{"formula": "loss of one H atom from adsorbed SiH(CH3)3 to the Ir(111) surface, leaving Si(CH3)3* and H*, at a CH3 precoverage of 7.8 per nm²", "case": "surface cell area 1.03 nm²", "xc": "harmonic transition-state theory on optB88-vdW//rev-vdW-DF2", "remark": "the same calculation in rev-vdW-DF2 missed its lab check on clean surfaces' barriers; the barrier may be too high, as the path starts above the reactants' lowest state; the layer rearranges into a higher form than its reference, and a lower one may exist; may be too fast, as any rise to the separated fragments isn't counted", "lg(k_fwd/s⁻¹) at 200 °C": -8.0, "lg(k_fwd/s⁻¹) at 300 °C": -5.0, "lg(k_fwd/s⁻¹) at 400 °C": -2.8, "log10(reaction probability per collision from the gas) at 300 °C, site blocking by the layer ignored": -16.7}
{"formula": "reaction Rh(EtCp)(cod)* → Rh(cod)* + (EtCp)* on Rh(111) precovered with 5.7 NH per nm²", "case": "1.57 nm² cell, cod: 1,5-cyclooctadiene", "xc": "harmonic transition-state theory on RPBE//rev-vdW-DF2", "remark": "the saddle is mainly another motion than the bond's breaking; may be too fast, as any rise to the separated fragments isn't counted; the reactant is unbound in this method, so this means little", "lg(k_fwd/s⁻¹) at 200 °C": -7.8, "lg(k_fwd/s⁻¹) at 300 °C": -4.2, "lg(k_fwd/s⁻¹) at 400 °C": -1.6}
{"formula": "loss of one H atom from adsorbed CHNH2 to the surface, forming CNH2* and H*, on Al-terminated Ni2Al3(10-11)", "xc": "harmonic transition-state theory on RPBE//rev-vdW-DF2", "lg(k_fwd/s⁻¹) at 200 °C": -2.1, "lg(k_fwd/s⁻¹) at 300 °C": 0.6, "lg(k_fwd/s⁻¹) at 400 °C": 2.5, "300 °C reverse rate constant per site at unit coverages, log10(k/s⁻¹)": 0.6}
{"formula": "*CH3CCH2N(CH3)CH3 → *N(CH3)2 + *CH3CCH2 on the Al-terminated (100) facet of NiAl", "xc": "harmonic transition-state theory on rev-vdW-DF2", "remark": "this method missed its lab check on barriers", "lg(k_fwd/s⁻¹) at 200 °C": 8.1, "lg(k_fwd/s⁻¹) at 300 °C": 9.4, "lg(k_fwd/s⁻¹) at 400 °C": 10.4, "300 °C reverse rate constant per site at unit coverages, log10(k/s⁻¹)": 1.4}
{"formula": "reaction Ti(CH3)2Cp2* → Ti(CH3)Cp2* + CH3* on Si-terminated C54-TiSi2(111) precovered with 2.8 (Cp) per nm²", "case": "surface cell area 1.82 nm²", "xc": "harmonic transition-state theory on rev-vdW-DF2", "remark": "this method missed its lab check on clean surfaces' barriers; no saddle, and the path may rise further; may be too fast, as any rise to the separated fragments isn't counted", "lg(k_fwd/s⁻¹) at 200 °C": 10.1, "lg(k_fwd/s⁻¹) at 300 °C": 10.4, "lg(k_fwd/s⁻¹) at 400 °C": 10.7}
{"formula": "reaction Ru(acac)2(CO)2* + O* → Ru(CH3C(O)CHC(CH2)O)(acac)(CO)2* + OH* on Ru(0001) precovered with 7.5 O per nm²", "case": "1.59 nm² cell, acac: acetylacetonate", "xc": "harmonic transition-state theory on optB88-vdW//rev-vdW-DF2", "remark": "the same calculation in rev-vdW-DF2 missed its lab check on clean surfaces' barriers; may be too fast, as any rise to the separated fragments isn't counted", "base-10 logarithm of the per-site forward rate constant in s⁻¹ at 200 °C and unit coverages": 2.3, "base-10 logarithm of the per-site forward rate constant in s⁻¹ at 300 °C and unit coverages": 4.1, "base-10 logarithm of the per-site forward rate constant in s⁻¹ at 400 °C and unit coverages": 5.4}
{"formula": "reaction Al(Me-amd)Cl* → Al(Me-amd)* + Cl* on Al/Cu-terminated θ-CuAl2(101)", "case": "Me-amd: N,N'-dimethylacetamidinate", "xc": "harmonic transition-state theory on RPBE//rev-vdW-DF2", "lg(k_fwd/s⁻¹) at 200 °C": 11.3, "lg(k_fwd/s⁻¹) at 300 °C": 11.5, "lg(k_fwd/s⁻¹) at 400 °C": 11.7, "300 °C reverse rate constant per site at unit coverages, log10(k/s⁻¹)": 13.1}
{"formula": "loss of one H atom from adsorbed Mo(CH2CHCH2)4 to the Mo(110) surface, leaving Mo(CH2CHCH2)3(CH2CHCH)* and H*, at a CH2CHCH2 precoverage of 2.9 per nm²", "case": "surface cell area 1.75 nm²", "xc": "harmonic transition-state theory on RPBE//rev-vdW-DF2", "remark": "the layer rearranges into a higher form than its reference, and a lower one may exist; the search may have missed a lower arrangement of the layer; a lower path may have been missed; may be too fast, as any rise to the separated fragments isn't counted; the reactant is unbound in this method, so this means little", "lg(k_fwd/s⁻¹) at 200 °C": 6.2, "lg(k_fwd/s⁻¹) at 300 °C": 7.4, "lg(k_fwd/s⁻¹) at 400 °C": 8.3}
{"formula": "dissociation of MoO2* into MoO* and O* on the Si-terminated (112) surface of tetragonal MoSi2 precovered with 16.9 Si/nm²", "case": "surface cell area 1.24 nm²", "xc": "harmonic transition-state theory on RPBE//rev-vdW-DF2", "remark": "the surface itself rearranges; the layer rearranges into a lower form than its reference; the layer has a lower arrangement that the search missed; the barrier may be far too high, as the path may not begin at the reactant's lowest pose; the saddle has no imaginary mode on a rigid slab; counts from the reactant's rearranged layer", "lg(k_fwd/s⁻¹) at 200 °C": 8.6, "lg(k_fwd/s⁻¹) at 300 °C": 9.3, "lg(k_fwd/s⁻¹) at 400 °C": 9.8, "300 °C reverse rate constant per site at unit coverages, log10(k/s⁻¹)": 6.8}
{"formula": "the reaction SiH2Cl2* → SiH2Cl* + Cl* on Si-terminated CoSi2(111) precovered with 1.8 PF3 per nm²", "case": "1.12 nm² cell", "xc": "harmonic transition-state theory on RPBE//rev-vdW-DF2", "remark": "the reactant is unbound in this method, so this means little", "lg(k_fwd/s⁻¹) at 200 °C": 2.0, "lg(k_fwd/s⁻¹) at 300 °C": 3.7, "lg(k_fwd/s⁻¹) at 400 °C": 4.9}
{"formula": "amidinate ligand transfer to the Al/Ru-terminated RuAl(110) surface (AlH(Me-amd)* → AlH* + Me-amd*)", "case": "Me-amd: N,N'-dimethylacetamidinate", "xc": "harmonic transition-state theory on r²SCAN+rVV10//rev-vdW-DF2", "remark": "the same calculation in rev-vdW-DF2 missed its lab check on barriers; only an estimate, as no saddle converged; the slab's lower magnetic state isn't used", "lg(k_fwd/s⁻¹) at 200 °C": -0.2, "lg(k_fwd/s⁻¹) at 300 °C": 1.7, "lg(k_fwd/s⁻¹) at 400 °C": 3.0, "300 °C reverse rate constant per site at unit coverages, log10(k/s⁻¹)": 9.6}
{"formula": "dissociation of adsorbed Si3H8 into adsorbed SiH3SiHSiH3 and H on CO-precovered Ni/Si-terminated NiSi(111) (8.6 CO/nm²)", "case": "surface cell area 1.16 nm²", "xc": "harmonic transition-state theory on rev-vdW-DF2", "remark": "this method missed its lab check on clean surfaces' barriers; the surface itself rearranges; the barrier may be too high, as the path starts above the reactants' lowest state; the layer rearranges into a higher form than its reference, and a lower one may exist", "lg(k_fwd/s⁻¹) at 200 °C": -7.2, "lg(k_fwd/s⁻¹) at 300 °C": -4.1, "lg(k_fwd/s⁻¹) at 400 °C": -1.9}
{"formula": "the reaction SiI2N(CH3)2* → N(CH3)2* + SiI2* on Si-terminated ZrSi2(021) (axes c < a < b)", "xc": "harmonic transition-state theory on r²SCAN+rVV10//rev-vdW-DF2", "remark": "the same calculation in rev-vdW-DF2 missed its lab check on barriers; the barrier may be too low, as DFT didn't follow the whole path", "lg(k_fwd/s⁻¹) at 200 °C": 8.9, "lg(k_fwd/s⁻¹) at 300 °C": 9.6, "lg(k_fwd/s⁻¹) at 400 °C": 10.1, "300 °C reverse rate constant per site at unit coverages, log10(k/s⁻¹)": 3.8}
{"formula": "reaction RhCl(CO)2* → RhCl(CO)* + CO* on Si-terminated MnP-type RhSi(011) (axes b < a < c) precovered with 12.6 H per nm²", "case": "surface cell area 1.58 nm²", "xc": "harmonic transition-state theory on rev-vdW-DF2", "remark": "this method missed its lab check on clean surfaces' barriers; the layer rearranges into a higher form than its reference, and a lower one may exist; it may split as it lands; the barrier may be too high, as the path starts above the reactants' lowest state; the saddle has no imaginary mode on a rigid slab; may be too fast, as any rise to the separated fragments isn't counted", "lg(k_fwd/s⁻¹) at 200 °C": -1.7, "lg(k_fwd/s⁻¹) at 300 °C": 0.7, "lg(k_fwd/s⁻¹) at 400 °C": 2.5}
{"formula": "the reaction CH2CH* → CH2* + CH* on Hf/N-terminated HfN(100)", "xc": "harmonic transition-state theory on rev-vdW-DF2", "remark": "this method missed its lab check on barriers", "lg(k_fwd/s⁻¹) at 200 °C": -8.0, "lg(k_fwd/s⁻¹) at 300 °C": -4.3, "lg(k_fwd/s⁻¹) at 400 °C": -1.7, "300 °C reverse rate constant per site at unit coverages, log10(k/s⁻¹)": 5.6}
{"formula": "Ti(CH3)Cl3* → TiCl3* + CH3* on Al3Ti(110) with Al termination and a C2H5 precoverage of 5.7 per nm²", "case": "surface cell area 1.4 nm²", "xc": "harmonic transition-state theory on optB88-vdW//rev-vdW-DF2", "remark": "the same calculation in rev-vdW-DF2 missed its lab check on clean surfaces' barriers; an adsorbed state may be short-lived; the program warned about an electronic state; the layer rearranges into a higher form than its reference, and a lower one may exist; a lower path may have been missed; only an estimate, as no saddle converged; may be too fast, as any rise to the separated fragments isn't counted", "lg(k_fwd/s⁻¹) at 200 °C": -8.8, "lg(k_fwd/s⁻¹) at 300 °C": -5.1, "lg(k_fwd/s⁻¹) at 400 °C": -2.5}